First-principles data

Calculations on Al(C2H5)2F/RhAl(110) with mixed Al/Rh termination with detailed balance with unit sticking on rev-vdW-DF2 (remark: this method missed its lab check on binding energies) yield a log10 of the desorption rate constant in s⁻¹ (200 °C) of -0.5, a log10 of the desorption rate constant in s⁻¹ (300 °C) of 2.9 and a log10 of the desorption rate constant in s⁻¹ (400 °C) of 5.2.

Calculations on cyclo-C(CH2CH3)CH2CH2CH2CH adsorbed on Mo(110) with detailed balance with unit sticking on optB88-vdW//rev-vdW-DF2 (remark: the same calculation in rev-vdW-DF2 missed its lab check on binding energies) yield a log10 of the desorption rate constant in s⁻¹ (200 °C) of 0.8, a log10 of the desorption rate constant in s⁻¹ (300 °C) of 3.9 and a log10 of the desorption rate constant in s⁻¹ (400 °C) of 6.0.

Calculations on CoI2/CoAl(110) with mixed Al/Co termination with detailed balance with unit sticking on optB88-vdW//rev-vdW-DF2 (remark: the same calculation in rev-vdW-DF2 missed its lab check on binding energies) yield a log10 of the desorption rate constant in s⁻¹ (200 °C) of -22.6, a log10 of the desorption rate constant in s⁻¹ (300 °C) of -15.6 and a log10 of the desorption rate constant in s⁻¹ (400 °C) of -10.7.

With detailed balance with unit sticking on optB88-vdW//rev-vdW-DF2, we obtain for I adatom on Ru(0001) (remark: the same calculation in rev-vdW-DF2 missed its lab check on binding energies) a log10 of the desorption rate constant in s⁻¹ (200 °C) of -23.8, a log10 of the desorption rate constant in s⁻¹ (300 °C) of -17.2 and a log10 of the desorption rate constant in s⁻¹ (400 °C) of -12.5.

With detailed balance with unit sticking on rev-vdW-DF2, we obtain for PF3 adsorbed on Si-terminated IrSi(011) (axes b < a < c) (remark: this method missed its lab check on binding energies) a log10 of the desorption rate constant in s⁻¹ (200 °C) of 3.7, a log10 of the desorption rate constant in s⁻¹ (300 °C) of 5.9 and a log10 of the desorption rate constant in s⁻¹ (400 °C) of 7.5.

With detailed balance with unit sticking on r2SCAN+rVV10//rev-vdW-DF2, we obtain for CH2NH/Ni(111) (remark: the same calculation in rev-vdW-DF2 missed its lab check on binding energies) a log10 of the desorption rate constant in s⁻¹ (200 °C) of 0.7, a log10 of the desorption rate constant in s⁻¹ (300 °C) of 3.6 and a log10 of the desorption rate constant in s⁻¹ (400 °C) of 5.6.

Calculations on adsorbed atomic F on Al-terminated Al3Ti(110) with detailed balance with unit sticking on r2SCAN+rVV10//rev-vdW-DF2 (remark: the same calculation in rev-vdW-DF2 missed its lab check on binding energies) yield a log10 of the desorption rate constant in s⁻¹ (200 °C) of -40.9, a log10 of the desorption rate constant in s⁻¹ (300 °C) of -31.2 and a log10 of the desorption rate constant in s⁻¹ (400 °C) of -24.4.

Calculations on NO adsorbed on Si-terminated tetragonal MoSi2(112) with detailed balance with unit sticking on optB88-vdW//rev-vdW-DF2 (remark: the same calculation in rev-vdW-DF2 missed its lab check on binding energies; the surface itself rearranges) yield a log10 of the desorption rate constant in s⁻¹ (200 °C) of -9.7, a log10 of the desorption rate constant in s⁻¹ (300 °C) of -5.0 and a log10 of the desorption rate constant in s⁻¹ (400 °C) of -1.8.